Formula	Space group	Case	Method	Result	lab value
Pb3Sn2O7	I4/mmm	at 10 GPa	PBEsol	lattice parameter a 3.992 Å; c-axis length 20.42 Å; mass density 9.908 g cm⁻³; ⟨dNN⟩ 2.126 Å; shortest O–neighbor distance in the first coordination shell 1.997 Å; longest O–X distance (X = first-shell neighbor) 2.041 Å	-
KNaMgF₄	I4mm	-2.4% equibiaxial strain in (001)	PBEsol	lattice parameter a 3.828 Å; c-axis length 12.70 Å; mass density 2.897 g cm⁻³; ⟨dNN⟩ 2.097 Å; shortest K–neighbor distance in the first coordination shell 2.450 Å; lattice strain perpendicular to the (001) planes 1.539 %	-
Ge₂SbAlTe₅	P3m1	P3m1 ordering, 40% unlike pairs	rev-vdW-DF2	lattice parameter a 4.164 Å; c-axis length 17.25 Å; mass density 5.977 g cm⁻³; ⟨dNN⟩ 2.892 Å	-
TiPt₂CoSi₄	Pm	-	PBE	lattice parameter a 5.457 Å; b lattice parameter 3.491 Å; c-axis length 6.155 Å; mass density 8.629 g cm⁻³; ⟨dNN⟩ 2.404 Å; interaxial angle β in the conventional cell 90.15 °	-
Sn2ZrPtS4Se4	-	sheet	r2SCAN	lattice parameter a 7.394 Å; b lattice parameter 12.92 Å; ⟨dNN⟩ 2.528 Å; vertical height h between the lowest and highest atoms 3.294 Å; shortest Se–neighbor distance in the first coordination shell 2.522 Å; longest Se–X distance (X = first-shell neighbor) 2.712 Å	-
K₂Sn₂O₃	I2₁3	-0.8% equibiaxial strain in (111)	PBEsol	lattice parameter a 8.283 Å; mass density 4.251 g cm⁻³; ⟨dNN⟩ 2.275 Å; shortest K–neighbor distance in the first coordination shell 2.794 Å; longest K–X distance (X = first-shell neighbor) 2.969 Å; lattice strain perpendicular to the (111) planes 0.393 %	unstrained K2Sn2O3 (rhombohedral, R-3m): density = 3.98 g/cm³
ScLuTi2O6	P-3m1	at 5 GPa	PBEsol	lattice parameter a 3.332 Å; c-axis length 11.82 Å; mass density 6.012 g cm⁻³; ⟨dNN⟩ 1.994 Å; average distance from the Ti site to its 5 nearest neighbors 1.947 Å	-
Ge₂Bi₂Te₅	Cm	-	r2SCAN	lattice parameter a 13.78 Å; b lattice parameter 6.174 Å; c-axis length 9.723 Å; mass density 6.631 g cm⁻³; ⟨dNN⟩ 2.846 Å; interaxial angle β in the conventional cell 133.3 °	Ge2Bi2Te5 (trigonal, P-3m1): density = 7.28 g/cm³ (87 K, calculated from lattice parameters)